FrAlS2 (space group No. 15) / r2SCAN+rVV10 / Al–S nearest-neighbor distance: 2.25 Å / Fr–S nearest-neighbor distance: 3.69 Å
K4AgCu3F12 (space group No. 229) / r²SCAN / Cu–F nearest-neighbor distance: 1.86 Å / Ag–F nearest-neighbor distance: 2.25 Å / K–F nearest-neighbor distance: 2.91 Å
Zr2IrSi2 (space group No. 127) / r²SCAN / nearest-neighbour Si–Si distance: 2.40 Å / Ir–Si nearest-neighbor distance: 2.44 Å / Zr–Si nearest-neighbor distance: 2.74 Å
Hf4Ru5Sn (space group P4/mmm) / r²SCAN / Hf–Ru nearest-neighbor distance: 2.78 Å / Ru–Sn nearest-neighbor distance: 2.78 Å
ZrNbW14 (space group No. 65) / r²SCAN / nearest-neighbour W–W distance: 2.71 Å / Nb–W nearest-neighbor distance: 2.77 Å / Zr–W nearest-neighbor distance: 2.77 Å
Gd4B2N5 (space group No. 12) / r²SCAN / B–N nearest-neighbor distance: 1.46 Å / Gd–N nearest-neighbor distance: 2.32 Å
Na4Pu3HfS8 (space group R-3m) / r²SCAN / Hf–S nearest-neighbor distance: 2.60 Å / Pu–S nearest-neighbor distance: 2.79 Å / Na–S nearest-neighbor distance: 2.88 Å
MgNiAu2O6 (space group No. 15) / r2SCAN+U / Au–O nearest-neighbor distance: 1.91 Å / Ni–O nearest-neighbor distance: 1.92 Å / Mg–O nearest-neighbor distance: 2.00 Å
Sr3Pd4In4 (space group No. 217) / r²SCAN / Pd–In nearest-neighbor distance: 2.59 Å / Sr–In nearest-neighbor distance: 3.39 Å
Sr2MgAg3 (space group No. 8) / r²SCAN / Mg–Ag nearest-neighbor distance: 2.81 Å / nearest-neighbour Ag–Ag distance: 2.85 Å / Sr–Ag nearest-neighbor distance: 3.33 Å
iridium tetrafluoride (space group No. 19) / r²SCAN / Ir–F nearest-neighbor distance: 1.85 Å
niocalite Ca7NbSi4O17F / r²SCAN / Si–O nearest-neighbor distance: 1.60 Å / Nb–O nearest-neighbor distance: 1.87 Å / Ca–O nearest-neighbor distance: 2.25 Å / Ca–F nearest-neighbor distance: 2.31 Å
CaIn2SnBi2 (space group Pmc21) / r2SCAN+rVV10 / Sn–Bi nearest-neighbor distance: 3.00 Å / In–Bi nearest-neighbor distance: 3.12 Å / nearest-neighbour In–In distance: 3.17 Å / Ca–Sn nearest-neighbor distance: 3.31 Å
Ni3Co3S8 (space group R-3m) / r²SCAN / Co–S nearest-neighbor distance: 2.16 Å / Ni–S nearest-neighbor distance: 2.29 Å
CrAu3 (space group I4/mmm) / r²SCAN / Cr–Au nearest-neighbor distance: 2.85 Å / nearest-neighbour Au–Au distance: 2.86 Å
ThRh2 (space group No. 194) / r²SCAN / Th–Rh nearest-neighbor distance: 2.72 Å / nearest-neighbour Rh–Rh distance: 2.96 Å
Y3RuPd2 (space group No. 123) / r²SCAN / Y–Ru nearest-neighbor distance: 2.94 Å / Y–Pd nearest-neighbor distance: 3.00 Å
Ag2CrH2F8 (space group No. 12) / r2SCAN+U / H–F nearest-neighbor distance: 0.98 Å / Cr–F nearest-neighbor distance: 1.89 Å / Ag–F nearest-neighbor distance: 2.35 Å
Li4GaRh3O8 (space group No. 166) / r²SCAN / Ga–O nearest-neighbor distance: 2.00 Å / Rh–O nearest-neighbor distance: 2.05 Å / Li–O nearest-neighbor distance: 2.14 Å
SrSc2MgAu4 (space group R-3m) / r²SCAN / Mg–Au nearest-neighbor distance: 2.71 Å / Sc–Au nearest-neighbor distance: 2.83 Å / Sr–Au nearest-neighbor distance: 3.30 Å
Ca2CdIrO6 (space group No. 148) / r²SCAN / Ir–O nearest-neighbor distance: 1.93 Å / Cd–O nearest-neighbor distance: 2.27 Å / Ca–O nearest-neighbor distance: 2.30 Å
GaTiF5 (space group C2/c) / r2SCAN+U / Ti–F nearest-neighbor distance: 1.83 Å / Ga–F nearest-neighbor distance: 2.25 Å
Sc2Pd8Au (space group No. 12) / r²SCAN / Sc–Pd nearest-neighbor distance: 2.64 Å / Pd–Au nearest-neighbor distance: 2.74 Å
PuO2(NO3) (space group No. 44) / r2SCAN+rVV10 / N–O nearest-neighbor distance: 1.24 Å / Pu–O nearest-neighbor distance: 1.76 Å
Ca2NiPdZn (space group No. 44) / r²SCAN / Ni–Zn nearest-neighbor distance: 2.45 Å / Pd–Zn nearest-neighbor distance: 2.60 Å / Ca–Ni nearest-neighbor distance: 2.97 Å
TmPd2Si (space group Pnma) / r²SCAN / Pd–Si nearest-neighbor distance: 2.46 Å / Tm–Si nearest-neighbor distance: 2.93 Å
Rb2UNpN4 (space group No. 10) / r²SCAN / U–N nearest-neighbor distance: 2.25 Å / Np–N nearest-neighbor distance: 2.29 Å / Rb–N nearest-neighbor distance: 3.05 Å
Ni5CuGe3 (space group No. 193) / r²SCAN / Ni–Ge nearest-neighbor distance: 2.31 Å / Ni–Cu nearest-neighbor distance: 2.50 Å / nearest-neighbour Ni–Ni distance: 2.52 Å
Sc4Hf3O12 (space group P1) / r²SCAN / Hf–O nearest-neighbor distance: 2.03 Å / Sc–O nearest-neighbor distance: 2.05 Å
PtAg (space group No. 187) / r²SCAN / nearest-neighbour Ag–Ag distance: 2.78 Å / nearest-neighbour Pt–Pt distance: 2.78 Å
Pb2OICl (space group No. 67) / r2SCAN+rVV10 / Pb–O nearest-neighbor distance: 2.36 Å / Pb–Cl nearest-neighbor distance: 2.92 Å / Pb–I nearest-neighbor distance: 3.42 Å
YSc5Pd4 (space group No. 123) / r²SCAN / Sc–Pd nearest-neighbor distance: 2.84 Å / nearest-neighbour Y–Y distance: 3.31 Å